Computed values

According to PET-OMat-S (machine-learned potential), orthorhombic NbW₂Mo₉ [#71] (-0.75% biaxial strain in the (010) plane) has a volume per atom of 15.9 Å3/atom.
According to SevenNet-l3i5 (machine-learned potential), antiperovskite Sr₃NSb (-1% biaxial strain in the (001) plane) has a volume per atom of 28.1 Å3/atom.